GGA-PBEsol predicts that Ba2HfOsO6 [Fm-3m] has a bulk modulus B of 187 GPa.

r2SCAN+U predicts that VMoO2 [Pc] has a bulk modulus B of 153 GPa.

r²SCAN gives BaCd4Al12Te3Se6S12 [Fmm2] a bulk modulus B of 30 GPa.

r²SCAN gives Ba4GeSi [P4/mmm] a bulk modulus B of 22 GPa.

r²SCAN gives Co3NiPt4 [P4mm] a bulk modulus B of 235 GPa.

r²SCAN gives Ta8Os3Ir5Be3Al3Sn5 [R3m] a bulk modulus B of 201 GPa.

r²SCAN gives LiAcMgN2 [P2/m] a bulk modulus B of 101 GPa.

r²SCAN predicts that NbGaAl2 [I4/mmm] has a bulk modulus B of 138 GPa.